Computed values

* monoclinic Ta4NbMoC6 (#8): LDA (remark: doubtful: it includes the strain energy of another functional's geometry) alloy formation enthalpy from the C2/m parent compounds Ta2MoC3 and Ta2NbC3 -0.692 meV/atom